{"formula": "RhF(ads) → Rh(ads) + F(ads) on Si-covered Rh(111) (15.9 Si atoms/nm²)", "case": "lateral cell area: 1.01 nm²", "xc": "r2SCAN+rVV10//rev-vdW-DF2", "remark": "the same calculation in rev-vdW-DF2 missed its lab check on clean surfaces' barriers; the slab's lower magnetic state isn't used", "energy barrier for the surface reaction from the adsorbed initial state [eV]": 0.31, "transition-state energy relative to the separately adsorbed products [eV]": 1.12, "ETS(covered) − ETS(clean), both relative to the gas phase [eV]": -2.23}
{"formula": "distorted cubic TaN(100) without adsorbates", "case": "surface Ta atom (bonded to 5 N, and to O of the adsorbate; 0.1 Å below the adsorbate-free surface's top heavy atom; Ta-N 1.96 to 2.72 Å, Ta-adsorbate O 1.92 Å) beside reacted O3 (split into 3 × O (on Ta)), at a coverage of 0.65/nm²", "xc": "PBEsol ΔSCF on r2SCAN+rVV10 geometries", "remark": "its lab check passed, but had no case like this; the thin slab distorts; the surface is metastable, as it has a lower form; the slab is probably too thin, so it may be 0.4 eV off; other products may be lower", "Ta 4f7/2 relative binding energy (substrate line set to zero) [eV]": 0.13}
{"formula": "oxygen vacancy with incorporated hydrogen near the interface between amorphous HfO2 and the amorphous InGaZn4O7 beneath it", "case": "z = 0.6 Å into amorphous InGaZn4O7, with z = 0 at interface 1", "xc": "DFT-r2SCAN", "remark": "one site in one model; one charge is only metastable; the passivant doesn't stay bonded at the defect; a nearby site is lower; a lower state of another sort isn't counted; includes a wider rearrangement of the stack; its depth differs with its charge; the same calculation in HSE06 missed its lab check", "defect level (+3/+2) above EV of a-InGaZn4O7 [eV]": 3.77}
{"formula": "CoSi2", "sg": "Fm-3m", "case": "Ru migration by the vacancy mechanism, on Co's site, paired with a vacancy of Co", "xc": "RPBE on r2SCAN geometries", "remark": "not checked against measurements", "solute–vacancy binding energy (positive = attractive) [eV]": 0.16}
{"formula": "free-standing (100) slab of antipolar orthorhombic (Pbca) HfO2 with 6 cation layers", "case": "3 adsorbed H2O per face per 26 Å² surface unit cell, indices based on a 10.0 × 5.2 × 5.0 Å unit cell", "xc": "r2SCAN+rVV10", "remark": "the same calculation in HSE06 missed its lab check; some molecules are loosely bound and turn easily; sensitive to the arrangement of H; the k-mesh can miss a band edge", "E_vac − E_VBM(bulk) averaged over both surfaces [eV]": 7.89}
{"formula": "monoclinic CuAl (1 1 1) surface", "sg": "C2/m", "case": "outer planes as cut: Cu/Al/Al/Cu2 at depths of 0.0/0.7/0.8/1.1 Å, axes: 12.1 × 4.1 × 6.9 Å", "xc": "r2SCAN+rVV10//rev-vdW-DF2", "remark": "not checked against measurements", "E_vac − EF [eV]": 4.48}
{"formula": "gas-phase dissociation SnH2Et2⁺ → SnH2Et + C2H5⁺", "xc": "ωB97M-V//ωB97X-D3(BJ)", "remark": "not checked against measurements", "0 K dissociation energy [eV]": 2.21}
{"formula": "α-Al2O3", "sg": "R-3c", "case": "Si_Al–V_O, charge 0, spin 1/2, about C1 symmetry, nucleus: O with 1 Si at 1.81 Å and 3 Al at 1.88 to 1.98 Å, 1.81 Å from the atom with the most spin", "xc": "PBEsol on HSE06 geometries", "remark": "this charge is never the stable one", "Fermi contact hyperfine coupling a_iso of ¹⁷O [MHz]": -56.5, "anisotropic part b of the ¹⁷O hyperfine interaction (A∥ = a_iso + 2b) [MHz]": -5.53, "CQ(¹⁷O) [MHz]": -2.56, "net unpaired spin inside the atomic Voronoi polyhedron [electrons]": 0.037}
{"formula": "amorphous InGaZnO4 with 6.9 OH per nm²", "case": "reaction O-H* + Ru(EtCp)2 → O-Ru(EtCp)* + EtCpH (Ru(EtCp)2 = bis(ethylcyclopentadienyl)ruthenium), 1.16 nm² cell", "xc": "optB88-vdW//r2SCAN+rVV10", "remark": "not checked against measurements; one patch of a glass that a learned potential made; the slab has a lower form", "reaction energy from the separated reactants to the adsorbed products [eV]": -0.35, "reaction energy to the fully separated products, referenced to the separated reactants [eV]": 1.45, "overall energy change from isolated reactants to isolated products (with annealing of the surface) [eV]": 1.17, "E_des of the gaseous product [eV]": 1.80}
{"formula": "CH2CHO/Cu(111)", "xc": "rev-vdW-DF2", "shortest interfacial C–Cu bond, adsorbate C to surface Cu [Å]": 2.21, "shortest interfacial O–Cu bond, adsorbate O to surface Cu [Å]": 2.10, "longest C-H bond length in the adsorbate [Å]": 1.10, "d_C–C of the adsorbed species [Å]": 1.39, "r(C–O) within the adsorbate [Å]": 1.32}
{"formula": "t-phase HfO2 (space group P42/nmc) with 12.5 cation% Ga and 12.5 cation% Nb", "case": "0 GPa, Hf24Ga4Nb4O64 quasirandom supercell, single configuration", "xc": "DFT-HSE06", "remark": "not checked against measurements; the tetragonal cell is distorted, and is tetragonal only on average", "calculated energy gap (counting any defect levels) [eV]": 4.93}
{"formula": "CH3C(CH2)OH(a) → CH3C(CH)OH(a) + H(a) on the Ru(10-11) facet", "xc": "rev-vdW-DF2", "r(C···H) of the scissile bond in the transition structure [Å]": 1.60, "ν‡ (magnitude of the imaginary frequency, fixed slab) [1/cm]": 826, "net charge on the adsorbate at the saddle point (Bader partitioning) [e]": -0.35, "zero-point energy correction to the forward activation energy [eV]": -0.12}